- HMnCl3 (P-1), sheet, 2 layers: SOGGA (remark: not the ground state) highest spin moment of any atom 4.438 μB
- Hf4Mn3Ir (Pmmm): r2SCAN magnetic moment 0.18 μB/atom
- Sc2TiGa9 (P4/mmm), neutral Ti-on-Ga antisite defect (Ti(Ga)) (site 3 of 4), 24-atom cell: PBEsol mean density of states in a window of roughly ±0.4 eV centred on EF 0.500 states/eV per atom
- Ba3ZnN2O (110) surface (P4/mmm), 5.7 Å film: r2SCAN+SOC CBM depth below vacuum 1.22 eV
- MgCu2Zn4 (101) surface (I4/mmm), 7.7 Å film: PET-OMat-S (machine-learned potential) surface energy σ 1.05 J/m²
- V4CuAgGa2 (Pm): PBEsol longitudinal wave velocity of the polycrystalline aggregate 5.494 km s⁻¹, polycrystalline transverse sound velocity 2.759 km s⁻¹, Debye temperature from elastic wave velocities 385.0 K
- Zr2TaSe2S3Te (Cm): rVV10 mean density of states in a window of roughly ±0.4 eV centred on EF 0.418 states/eV per atom, G_VRH 21.75 GPa, E_VRH 54.09 GPa, frequency of the highest optical mode at Γ in the computed cell 312.6 1/cm, E_mix (ref. Zr2TaSe5Te and Zr2TaS5Te, both Cm) -6.595 meV per atom, polycrystalline Poisson's ratio ν (Hill average) 0.243
- SnGePbSi5 (Cm): r2SCAN average distance from Si to its 4 nearest neighbors 2.462 Å, average distance from Pb to its 4 nearest neighbors 2.649 Å
- Ca2MnBiO6 (C2/m): HSE06 theoretical band gap 0.00 eV
- Pt5NiCu6 (Immm), neutral Ni-on-Pt antisite defect (Ni(Pt)) (site 1 of 3), 36-atom cell: PBEsol mean density of states in a window of roughly ±0.4 eV centred on EF 1.273 states/eV per atom
- Cd3ZnS4 (11-20) surface (R3m), 10.1 Å film: HSE06 theoretical band gap 2.70 eV
- Pb8S7Se (Cmmm), I dopant on a S site (I(S)) (site 2 of 3), 1 in 14: optB88-vdW (remark: doubtful: it includes the strain energy of another functional's geometry) substitutional energy 0.73 eV
- δ-TiH2 (111) surface (Fm-3m), 10.1 Å film: r2SCAN film thickness (nucleus to nucleus) 9.450 Å, separation of the closest pair of atoms 1.900 Å
- In3Ga2AlAs6 (C2), Cd dopant on an In site (Cd(In)) (site 1 of 2), 11.1% Cd: HSE06 theoretical largest Eg near the Fermi energy 0.831 eV, theoretical energy gap between occupied and unoccupied states 0.000 eV
- AmP (Fm-3m), (110) surface, 10.0 Å film: HSEsol mean density of states in a window of roughly ±0.2 eV centred on EF 0.299 states/eV per atom, spin polarization around the Fermi energy 90.18 %, highest spin moment of any atom 5.948 μB
- MgPd14In (P4/mmm), neutral In-on-Pd antisite defect (In(Pd)) (site 4 of 5), 32-atom cell: HISS mean density of states in a window of roughly ±0.4 eV centred on EF 0.587 states/eV per atom
- Sc5Si3 (P6_3/mcm), Bi dopant on a Sc site (Bi(Sc)) (15-fold site), 1 in 20: PBEsol mean density of states in a window of roughly ±0.4 eV centred on EF 0.695 states/eV per atom
- ZrRhAg2 (I4/mmm): PBEsol mean density of states in a window of roughly ±0.2 eV centred on EF 0.267 states/eV per atom, mean Fermi velocity ⟨vF⟩ 6.168 10⁵ m/s, G_VRH 58.83 GPa, E_VRH 157.5 GPa, elastic stiffness coefficient c11 227.4 GPa, elastic stiffness coefficient c12 178.0 GPa
- MgPb2Sn2Se5 (100) surface (Imm2), 8.3 Å film: PBEsol theoretical band gap 0.83 eV
- Zr3Mn3Ir3Si2Ge (Imm2): SevenNet-l3i5 (machine-learned potential) G_VRH 34.10 GPa, E_VRH 96.27 GPa, frequency of the highest optical mode at Γ in the computed cell 281.9 1/cm, E_mix (ref. ZrMnIrGe and ZrMnIrSi, both F-43m) -0.666 meV per atom, polycrystalline Poisson's ratio ν (Hill average) 0.412, longitudinal wave velocity of the polycrystalline aggregate 4.594 km s⁻¹
- ZrTi5C6 (C2/m), B dopant on a C site (B(C)) (site 1 of 2), 1 in 18: r2SCAN mean density of states in a window of roughly ±0.4 eV centred on EF 0.164 states/eV per atom
- Pt2PdIn4, (10-11) film, about 7 Å thick (on the ordered crystal's own axes), with Ga for the outermost In: PBEsol mean density of states in a window of roughly ±0.2 eV centred on EF 0.375 states/eV per atom
- TaMoRh3Co3 (P-6m2), neutral Rh-on-Co antisite, 24-atom cell: PBEsol+DMFT largest lasting magnetic moment of any d shell in the paramagnetic regime 0.366 μB, max. instantaneous d moment 1.787 μB
- SrLa2P2N6 (P-1), neutral La vacancy defect (Vac(La)), 33-atom cell, from the pure elements: PBEsol formation energy 6.74 eV